Calculations on MoPtSe4 (P2/m) with rVV10 yield a ΔE_f of -0.23 eV/atom. Calculations on B20 RuGe (No. 198) with PBEsol yield a ΔE_f of -0.31 eV/atom.